DFT results

Ta5Mo3 (C2/m) | r²SCAN | N(E) within ~0.2 eV of EF: 0.774 states/eV per atom